2H-YCuO2 (space group P63/mmc)
functional: r2SCANh
heat of formation: -2.63 eV per atom

SrPtZn (space group Pnma), (101) surface
functional: DFT (LDA)
surface energy per unit area: 0.78 J/m²

Ta2TeSe2 (space group P21/m)
functional: r2SCAN+rVV10
K$_{0}$: 81 GPa

rhombohedral Sb$_{2}$Te$_{3}$ (space group R$\bar{3}$m)
functional: hybrid DFT (HSE06)
computed bandgap energy: 0.26 eV
observed: band gap 0.3 eV (300 K)

SrSiN2 (space group P21/c)
functional: r2SCAN+rVV10
K$_{0}$: 114 GPa

ZnIn2SnP4 (space group I-4)
functional: hybrid DFT (HSE06)
computed E$_{g}$ (direct): 1.51 eV

Ag$_{2}$MgSiTeS$_{3}$ (space group Cm), temperature: 300, mass of: S, mass: 79.0
functional: Boltzmann equation in r2SCAN, with S's mass set to 79
off-diagonal share of the phonon thermal conductivity at 300 K from r2SCAN Boltzmann transport with one atomic species assigned a different mass: 21.79 %
r2SCAN BTE 4ph share of heat-carrying phonon scattering at T = 300 K with mass substitution on one element: 31.0 %
phonon mean free path at 50% cumulative lattice thermal conductivity at 300 K (BTE, r2SCAN, one element's mass changed): 9.8 nm
BTE-calculated LTC along the a axis at 300 K using r2SCAN with one element assigned a different mass: 0.67 W m⁻¹ K⁻¹
κ$_{L}$ along b at 300 K (r2SCAN, phonon BTE, modified mass for one element): 0.83 W m⁻¹ K⁻¹
κ$_{L}$ along c at 300 K (r2SCAN BTE, mass of one atomic species changed): 0.60 W m⁻¹ K⁻¹

NaMgAs (space group P4/nmm)
functional: hybrid DFT (HSE06)
computed bandgap energy: 1.78 eV